Calculated properties

When Au2PbGeSe4 [I-4] is calculated with DFT (PBE) (remark: doubtful: it includes the strain energy of another functional's geometry), the E_f is -0.12 eV per atom.
When MgCdZn2O4 (magnesium cadmium zinc oxide) [Amm2] is calculated with r²SCAN+D3(BJ), the E_f is -1.81 eV per atom.
We ran r2SCAN meta-GGA on Ga2NAs [P-4m2] and found that its E_f is -0.22 eV per atom.
When Sn2Si3GeSb8 [Pm] is calculated with DFT (PBEsol), the E_f is 0.25 eV per atom.
We ran LAK on SnSi2 (tin silicide) [P-3m1] and found that its E_f is 0.27 eV per atom.
We ran LAK on Ta2Be intermetallic [I4/mcm] (remark: doubtful: it includes the strain energy of another functional's geometry) and found that its E_f is -0.20 eV per atom.
We ran r²SCAN+D3(BJ) on GeGa2Te4 [R-3m] and found that its E_f is -0.06 eV per atom.
We ran r2SCAN meta-GGA on CoPtNi2 [R-3m] (remark: doubtful: it includes the strain energy of another functional's geometry) and found that its E_f is 0.01 eV per atom.
When LiAlCo4Se8 [F-43m] is calculated with r2SCAN meta-GGA, the E_f is -0.56 eV per atom.
We ran DFT (PBEsol) on In3AlO6 (indium aluminum oxide) [Cm] and found that its E_f is -1.86 eV per atom.
When CoFe3B2 (cobalt iron boride) [Fmm2] is calculated with DFT (PBE), the E_f is -0.30 eV per atom.
When Sr2ZrSnO6 [P4/m] is calculated with PW91 (remark: doubtful: it includes the strain energy of another functional's geometry), the E_f is -2.86 eV per atom.
We ran DFT-LDA on NbPtNi2Si4 [Pm] (remark: doubtful: it includes the strain energy of another functional's geometry) and found that its E_f is -0.45 eV per atom.
When WReS3Se [P3m1] is calculated with PBE+D3(BJ), the E_f is -0.57 eV per atom.
We ran rev-vdW-DF2 on VGe2Sb [P3m1] and found that its E_f is 0.30 eV per atom.
When Nb6C5N [C2/m] is calculated with DFT-LDA, the E_f is -0.76 eV per atom.
We ran DFT (PBE) on Mn2SeTe [P-6m2] (remark: doubtful) and found that its E_f is -0.24 eV per atom.
When Pb2Si2CGe3 [Amm2] is calculated with DFT (PBE), the E_f is 0.33 eV per atom.
We ran LAK on Bi2Sb2S3Te3 [Cm] (remark: doubtful: it includes the strain energy of another functional's geometry) and found that its E_f is -0.16 eV per atom.
When TaTi7Si8 [Pmmm] is calculated with DFT-LDA, the E_f is -0.58 eV per atom.
When ZnAl2O4 spinel [Fd-3m] is calculated with DFT (PBE) (remark: doubtful: it includes the strain energy of another functional's geometry), the E_f is -2.57 eV per atom. As measured, it has a formation enthalpy of -2067 kJ/mol (cubic).
We ran DFT (PBE) on LiSrLaSn3O9 [P3m1] and found that its E_f is -2.07 eV per atom.
When Sr2HfZrO6 (strontium hafnium zirconium oxide) [I4/m] is calculated with DFT (PBE) (remark: doubtful: it includes the strain energy of another functional's geometry), the E_f is -3.33 eV per atom.
We ran DFT (PBE) on Pb2SnTiO6 [Pmm2] and found that its E_f is -1.81 eV per atom.